Computed values

AuAlTi2O6 [P4/mmm] (at 9 GPa) was studied in hybrid DFT (HSE06), where its volume per atom equals 10 Å3/atom.
Ag₂Tl₂SeS [I4̄m2] was studied in optB88-vdW, where its calculated band gap equals 0.5 eV.
Within DFT (r2SCAN), ZnCdCa₂Se₄ [Fmm2] is found to have a volume per atom of 30 Å3/atom.
Within hybrid DFT (HSE06), NiCuBaF₆ [C2] is found to have a largest on-site spin moment of 1.785 μ_B.
Sn2GePb [P-6m2] (+1.6% biaxial strain in the (10-10) plane) was studied in DFT (r2SCAN), where its volume per atom equals 34 Å3/atom.
TlIrCrO6 [P312] was studied in rSCAN (remark: doubtful), where its total magnetic moment per atom equals 0.0 μB/atom.
Within DFT (PBEsol), ZnCd₂O₂Cl₂ [C2/m] is found to have a calculated lowest direct band-gap energy E_dir of 1.621 eV.
Within r2SCAN+D3(BJ), Mo2SnSe6 [Cm] (-0.8% biaxial strain in the (001) plane) is found to have a calculated band gap of 0.0 eV.